HfTiS2Se2 in Pm, sheet, 3 layers thick | r2SCAN+rVV10 | electron affinity 5.58 eV
(11-20) B4 MgO surface, 9.9 Å thick layer | r2SCAN meta-GGA | electron affinity 2.16 eV; vs experiment: MgO (Fm-3m): electron affinity 1.2 eV
(001) scheelite SrWO4 surface in I4_1/a, 5.9 Å thick layer | DFT-LDA | electron affinity 2.71 eV
ordered SnS0.5Se0.5 in Amm2, sheet, 2 layers thick | DFT (PBEsol) (remark: doubtful) | electron affinity 3.69 eV
T2-MgAl2C2 in P-3m1, (10-11) surface, 10.5 Å film | PBEsol+D3 | electron affinity 2.00 eV
beta-GaSe in P63/mmc, sheet, 2 layers | PBE+D3(BJ) | electron affinity 3.96 eV; vs experiment: GaSe (phase not stated): electron affinity 3.35 eV
(101) Bi2O2Te surface in I4/mmm, 3.8 Å thick layer | DFT (PBEsol) | electron affinity 3.67 eV
(11-20) MgZn2S3 surface in R3m, 3.8 Å thick layer | r2SCAN+rVV10 | electron affinity 2.94 eV